Q: What does PBEsol give for ordered Ga₀.₃₇₅Al₀.₆₂₅N (P1, No. 1) (P1 atomic arrangement with 50% mixed pairs)?
A: The E − E(Pm order, 50% unlike pairs) is -2.283 meV/atom.